{"formula": "WP4", "sg": "C2/m, No. 12", "xc": "DFT (PBEsol)", "longitudinal acoustic velocity (polycrystalline average) [km/s]": 6.723, "transverse acoustic velocity v_T in polycrystalline form [km/s]": 3.966, "Debye temperature from elastic wave velocities [K]": 518.0}
{"formula": "Ta2PdRh3Al2", "sg": "I4mm, No. 107", "xc": "DFT (PBEsol)", "longitudinal acoustic velocity (polycrystalline average) [km/s]": 5.686, "transverse acoustic velocity v_T in polycrystalline form [km/s]": 3.154, "Debye temperature from elastic wave velocities [K]": 430.3}
{"formula": "VNb6In", "sg": "Pm-3, No. 200", "xc": "SevenNet-0 (machine-learned potential)", "longitudinal acoustic velocity (polycrystalline average) [km/s]": 5.014, "transverse acoustic velocity v_T in polycrystalline form [km/s]": 2.278, "Debye temperature from elastic wave velocities [K]": 290.3}
{"formula": "Ba4SnGeSeS7", "sg": "P1, No. 1", "xc": "DFT (PBEsol)", "longitudinal acoustic velocity (polycrystalline average) [km/s]": 3.292, "transverse acoustic velocity v_T in polycrystalline form [km/s]": 1.785, "Debye temperature from elastic wave velocities [K]": 195.0}
{"formula": "Y4AsBi2Sb", "sg": "Cmmm", "xc": "DFT (PBEsol)", "longitudinal acoustic velocity (polycrystalline average) [km/s]": 4.055, "transverse acoustic velocity v_T in polycrystalline form [km/s]": 2.319, "Debye temperature from elastic wave velocities [K]": 252.0}
{"formula": "RhAg2", "sg": "I4/mmm, No. 139", "xc": "DFT (PBEsol)", "longitudinal acoustic velocity (polycrystalline average) [km/s]": 4.495, "transverse acoustic velocity v_T in polycrystalline form [km/s]": 2.140, "Debye temperature from elastic wave velocities [K]": 287.3}
{"formula": "In2AlGa3N6", "sg": "P1, No. 1", "xc": "DFT (PBEsol)", "longitudinal acoustic velocity (polycrystalline average) [km/s]": 6.820, "transverse acoustic velocity v_T in polycrystalline form [km/s]": 3.739, "Debye temperature from elastic wave velocities [K]": 535.9}
{"formula": "MgYPd2", "sg": "Fm-3m, No. 225", "xc": "PET-OMAD-S (machine-learned potential)", "longitudinal acoustic velocity (polycrystalline average) [km/s]": 4.151, "transverse acoustic velocity v_T in polycrystalline form [km/s]": 1.827, "Debye temperature from elastic wave velocities [K]": 232.5}
{"formula": "Ta2NbPd6Al3", "sg": "Cmmm, No. 65", "xc": "DFT (PBEsol)", "longitudinal acoustic velocity (polycrystalline average) [km/s]": 5.289, "transverse acoustic velocity v_T in polycrystalline form [km/s]": 2.706, "Debye temperature from elastic wave velocities [K]": 367.1}
{"formula": "In3P2As", "sg": "Pmn21, No. 31", "xc": "r2SCAN meta-GGA", "longitudinal acoustic velocity (polycrystalline average) [km/s]": 4.655, "transverse acoustic velocity v_T in polycrystalline form [km/s]": 2.559, "Debye temperature from elastic wave velocities [K]": 284.4}
{"formula": "Cd3InGa2P3Se3", "sg": "Cm, No. 8", "xc": "DFT (PBEsol)", "longitudinal acoustic velocity (polycrystalline average) [km/s]": 4.385, "transverse acoustic velocity v_T in polycrystalline form [km/s]": 2.304, "Debye temperature from elastic wave velocities [K]": 263.8}
{"formula": "NbAg2Au2", "sg": "Cm, No. 8", "xc": "HSE06 hybrid DFT", "longitudinal acoustic velocity (polycrystalline average) [km/s]": 3.778, "transverse acoustic velocity v_T in polycrystalline form [km/s]": 1.646, "Debye temperature from elastic wave velocities [K]": 213.9}